| formula | system | method | remark | energy relative to the polar Pca21 film [meV per formula unit] |
|---|---|---|---|---|
| polar orthorhombic (Pca21) HfO2 | clamped to the polar phase's (111) plane at -3% biaxial strain, in its own lowest orientation | HSE06 on r²SCAN+rVV10 geometries | not checked against measurements | -1.1 |
| Mg-doped orthorhombic Pbcn HfO2 with 3.12% of cation sites doped and charge-compensating O vacancies on 1.56% of O sites | epitaxially strained to the (001) plane of the polar phase at 0% biaxial strain, in its own lowest-energy orientation, single Hf31MgO63 SQS | r²SCAN+rVV10 | not checked against measurements | 91.4 |
| gadolinium-doped Hf0.5Zr0.5O2 in the polar Pca2_1 phase, Gd on 6.25% of cation sites with compensating V_O on 1.56% of O sites | epitaxially strained to the (111) plane of the polar phase at +1% biaxial strain, in its own lowest-energy orientation, single Hf15Zr15Gd2O63 SQS | HSE06 on r²SCAN+rVV10 geometries | not checked against measurements | 0.0 |
| scandium-doped ZrO2 in the polar Pca2_1 phase, Sc on 6.25% of cation sites with compensating V_O on 1.56% of O sites | epitaxially strained to the (001) plane of the polar phase at -2% biaxial strain, in its own lowest-energy orientation, single Zr30Sc2O63 SQS | PBEsol | not checked against measurements | -24.0 |
| P42/nmc tetragonal ZrO2, Ba on 3.12% of cation sites, compensating O vacancies on 1.56% of O sites | epitaxially strained to the (111) plane of the polar phase at +3% biaxial strain, in its own lowest-energy orientation, single Zr31BaO63 SQS | r²SCAN | the same calculation in r2SCAN+rVV10 missed its lab check; the tetragonal cell is distorted, and is tetragonal only on average | -1.8 |
| Pbcn-phase HfO2 with Ce substituting 6.25% of the cations | epitaxially strained to the (111) plane of the polar phase at +1% biaxial strain, in its own lowest-energy orientation, single Hf30Ce2O64 SQS | PBEsol | not checked against measurements | 60.0 |
| P21/c monoclinic phase of ZrO2 with Ti dopants occupying 6.25% of cation sites | epitaxially strained to the (001) plane of the polar phase at +1% biaxial strain, in its own lowest-energy orientation, single Zr30Ti2O64 SQS | PBEsol | not checked against measurements | -50.9 |
| P42/nmc tetragonal Hf0.5Zr0.5O2, Sc on 6.25% of cation sites, compensating O vacancies on 1.56% of O sites | epitaxially strained to the (001) plane of the polar phase at 0% biaxial strain, in its own lowest-energy orientation, single Hf15Zr15Sc2O63 SQS | PBEsol | the same calculation in r2SCAN+rVV10 missed its lab check | 39.7 |
| gallium-doped Hf0.5Zr0.5O2 in the polar Pca2_1 phase, Ga on 6.25% of cation sites with compensating V_O on 1.56% of O sites | epitaxially strained to the (001) plane of the polar phase at 0% biaxial strain, in its own lowest-energy orientation, single Hf15Zr15Ga2O63 SQS | r²SCAN | not checked against measurements | 0.0 |
| antipolar orthorhombic (Pbca) ZrO2 doped with 3.12 cat.% Mg, charge-compensated by oxygen vacancies on 1.56% of the O sites | epitaxially strained to the (111) plane of the polar phase at -2% biaxial strain, in its own lowest-energy orientation, single Zr31MgO63 SQS | HSE06 on r²SCAN+rVV10 geometries | not checked against measurements | -11.6 |
| P42/nmc tetragonal HfO2, Sr on 3.12% of cation sites, compensating O vacancies on 1.56% of O sites | epitaxially strained to the (111) plane of the polar phase at +1% biaxial strain, in its own lowest-energy orientation, single Hf31SrO63 SQS | r²SCAN+rVV10 | this method missed its lab check; the tetragonal cell is distorted, and is tetragonal only on average | 37.0 |
| polar orthorhombic (Pca21) Hf0.5Zr0.5O2 with Ti on 6.25% of the cation sites | clamped to the polar phase's (001) plane at +1% biaxial strain, in its own lowest orientation, one quasi-random Hf15Zr15Ti2O64 cell | r²SCAN+rVV10 | not checked against measurements | -4.6 |
| Hf0.5Zr0.5O2 with the monoclinic P21/c structure, Mg acceptors on 3.12% of the cation sublattice, O-site vacancies (1.56%) providing charge compensation | epitaxially strained to the (001) plane of the polar phase at 0% biaxial strain, in its own lowest-energy orientation, single Zr16Hf15MgO63 SQS | HSE06 on r²SCAN+rVV10 geometries | not checked against measurements | -54.3 |
| tetragonal (P42/nmc) HfO2 with Al on 6.25% of the cation sites and compensating vacancies on 1.56% of the O sites | clamped to the polar phase's (001) plane at -1% biaxial strain, in its own lowest orientation, one quasi-random Hf30Al2O63 cell | HSE06 on r²SCAN+rVV10 geometries | the same calculation in r2SCAN+rVV10 missed its lab check; the tetragonal cell is distorted, and is tetragonal only on average | 21.1 |
| antipolar orthorhombic (Pbca) ZrO2 doped with 6.25 cat.% Gd, charge-compensated by oxygen vacancies on 1.56% of the O sites | epitaxially strained to the (001) plane of the polar phase at +2% biaxial strain, in its own lowest-energy orientation, single Zr30Gd2O63 SQS | r²SCAN+rVV10 | not checked against measurements | -18.1 |
| Hf0.5Zr0.5O2 with the antipolar Pbca structure | epitaxially strained to the (111) plane of the polar phase at -2% biaxial strain, in its own lowest-energy orientation, single Hf16Zr16O64 SQS | r²SCAN+rVV10 | not checked against measurements | -23.3 |